First-principles data

| Crystal | Symmetry | Theory | Hill shear modulus [GPa] | Young's modulus (Voigt–Reuss–Hill average) [GPa] | Second-order elastic constant C11 [GPa] | Second-order elastic constant C12 [GPa] | Second-order elastic constant C13 [GPa] | Second-order elastic constant C33 [GPa] |
|---|---|---|---|---|---|---|---|---|
| hexagonal PtMnGe | #194 | SevenNet-l3i5 (machine-learned potential) | 13.64 | 39.27 | 173.2 | 159.5 | 78.83 | 100.1 |